KBi3O4Br2 [Amm2] was studied in r²SCAN, where its field gradient Vzz (K) equals 0.55 ×10²¹ V/m², its field gradient's asymmetry (K) equals 0.44, its quadrupole coupling size (K) equals 0.807 MHz, its highest NQR line (K) equals 0.416 MHz, its field gradient Vzz (O) equals -7.60 ×10²¹ V/m² and its field gradient's asymmetry (O) equals 0.23.
Within r²SCAN, Ru5Mn2Cr [Cm, monoclinic] is found to have a largest spin moment within a sphere of 3.36 μB.